CuNiRhZr (space group Pmmm, #47), +3% uniaxial strain along [001]
functional: PET-OMAD-S (machine-learned potential)
energy relative to the unstrained structure: 7.566 meV atom⁻¹
uniaxial stress σ (positive in tension): 5.581 GPa

zinc-blende indium phosphide, +2% biaxial strain in the (110) plane
functional: DFT-PBEsol
frequency of the lowest Γ-point optical mode (negative values denote imaginary frequencies): 279.9 cm^-1

Zn3N2 (zinc nitride) (space group C2/m, #12)
functional: PET-MAD-S 1.6 (machine-learned potential)
atomic volume: 11 Å^3/atom

CuGePSe (space group R3m, #160)
functional: r2SCAN+SOC
atomic volume: 20 Å^3/atom

WAs2 (space group P6422)
functional: PET-OMat-S (machine-learned potential)
formation energy from the elements: 0.4 eV per atom

AsBi3Ga4 (space group P-43m, #215)
functional: HISS
bulk modulus K: 53 GPa

Ag2CuFe (space group P4/mmm, #123)
functional: PET-OMat-S (machine-learned potential)
formation energy from the elements: 0.3 eV per atom

BrCl5In2Mg2 (space group I4/mmm, #139)
functional: GAM
S-wave velocity of the polycrystalline material: 2.167 km s⁻¹
Debye temperature from elastic wave velocities: 239.9 K